First-principles data

| Crystal | Symmetry | Functional | States at Fermi level with spin-orbit coupling [per eV per atom] |
|---|---|---|---|
| CrAu3 | Pm-3m | DFT (r2SCAN) | 0.35 |